Ta5VC3 in P3m1
functional: HSE06
density of electronic states g(E) within roughly 0.4 eV on either side of the Fermi level: 0.240 states/eV per atom

Ta4Ru in I4/m
functional: mBEEF
density of electronic states g(E) within roughly 0.2 eV on either side of the Fermi level: 0.618 states/eV per atom

BaOsF6 in R-3m, Ca substituting for Ba, 1 in 4
functional: HSE06
remark: doubtful
calculated largest spacing between adjacent energy levels near the Fermi level: 2.160 eV

NbMo2Al8, (100) surface slab, ~14 Å thick, indexed on the ordered crystal's axes
functional: HISS
WF: 3.70 eV